First-principles data

Y₃Ir₂ (space group P3̄m1); DFT (r2SCAN); plasma frequency: 4.12 eV; rms Fermi velocity: 5.25 ×10⁵ m/s; resistivity times mean free path: 16.2 ×10⁻¹⁶ Ω m²; lowest plasma frequency: 3.63 eV; highest plasma frequency: 4.96 eV; resistivity times mean free path along best axis: 11.3 ×10⁻¹⁶ Ω m²
CaMnSbO₆ (space group P3̄1c); r2SCAN+U; plasma frequency: 0.93 eV; rms Fermi velocity: 0.83 ×10⁵ m/s; resistivity times mean free path: 52.3 ×10⁻¹⁶ Ω m²; lowest plasma frequency: 0.74 eV; highest plasma frequency: 1.22 eV; resistivity times mean free path along best axis: 32.3 ×10⁻¹⁶ Ω m²
ScAu2Zn4 (space group P42/mnm); DFT (r2SCAN); plasma frequency: 4.54 eV; rms Fermi velocity: 6.66 ×10⁵ m/s; resistivity times mean free path: 17.3 ×10⁻¹⁶ Ω m²; lowest plasma frequency: 4.17 eV; highest plasma frequency: 5.21 eV; resistivity times mean free path along best axis: 14.6 ×10⁻¹⁶ Ω m²
V₂Ni₈Pd (space group P1̄); DFT (r2SCAN); plasma frequency: 2.34 eV; rms Fermi velocity: 1.69 ×10⁵ m/s; resistivity times mean free path: 16.7 ×10⁻¹⁶ Ω m²; lowest plasma frequency: 2.06 eV; highest plasma frequency: 2.55 eV; resistivity times mean free path along best axis: 14.0 ×10⁻¹⁶ Ω m²
MnPd₂Cu (space group I4/mmm); DFT (r2SCAN); plasma frequency: 5.15 eV; rms Fermi velocity: 6.52 ×10⁵ m/s; resistivity times mean free path: 12.7 ×10⁻¹⁶ Ω m²; lowest plasma frequency: 5.05 eV; highest plasma frequency: 5.33 eV; resistivity times mean free path along best axis: 11.5 ×10⁻¹⁶ Ω m²
Mg₂PdAu₅ (space group Pbam); DFT (r2SCAN); plasma frequency: 5.65 eV; rms Fermi velocity: 7.96 ×10⁵ m/s; resistivity times mean free path: 13.1 ×10⁻¹⁶ Ω m²; lowest plasma frequency: 5.27 eV; highest plasma frequency: 6.24 eV; resistivity times mean free path along best axis: 11.2 ×10⁻¹⁶ Ω m²
LaPtAuIn (space group F4̄3m); DFT (r2SCAN); plasma frequency: 6.37 eV; rms Fermi velocity: 7.60 ×10⁵ m/s; resistivity times mean free path: 10.2 ×10⁻¹⁶ Ω m²
Hf₃FeRu₄ (space group P4/mmm); DFT (r2SCAN); plasma frequency: 4.33 eV; rms Fermi velocity: 6.74 ×10⁵ m/s; resistivity times mean free path: 18.7 ×10⁻¹⁶ Ω m²; lowest plasma frequency: 3.95 eV; highest plasma frequency: 4.50 eV; resistivity times mean free path along best axis: 17.2 ×10⁻¹⁶ Ω m²
CaZn₂Ge₂ (space group I4/mmm); DFT (r2SCAN); plasma frequency: 3.96 eV; rms Fermi velocity: 7.30 ×10⁵ m/s; resistivity times mean free path: 24.7 ×10⁻¹⁶ Ω m²; lowest plasma frequency: 3.47 eV; highest plasma frequency: 4.19 eV; resistivity times mean free path along best axis: 23.3 ×10⁻¹⁶ Ω m²
Ba2Pd5Au12 (space group R-3m); DFT (r2SCAN); plasma frequency: 3.77 eV; rms Fermi velocity: 6.09 ×10⁵ m/s; resistivity times mean free path: 22.3 ×10⁻¹⁶ Ω m²; lowest plasma frequency: 3.40 eV; highest plasma frequency: 4.42 eV; resistivity times mean free path along best axis: 16.8 ×10⁻¹⁶ Ω m²
LaAg₂Au₂ (space group I4/mmm); DFT (r2SCAN); plasma frequency: 4.73 eV; rms Fermi velocity: 7.05 ×10⁵ m/s; resistivity times mean free path: 16.3 ×10⁻¹⁶ Ω m²; lowest plasma frequency: 4.18 eV; highest plasma frequency: 5.67 eV; resistivity times mean free path along best axis: 11.9 ×10⁻¹⁶ Ω m²
Ca₃Mg₂Al₇ (space group R3̄m); DFT (r2SCAN); plasma frequency: 4.84 eV; rms Fermi velocity: 7.27 ×10⁵ m/s; resistivity times mean free path: 15.9 ×10⁻¹⁶ Ω m²; lowest plasma frequency: 4.13 eV; highest plasma frequency: 5.16 eV; resistivity times mean free path along best axis: 14.0 ×10⁻¹⁶ Ω m²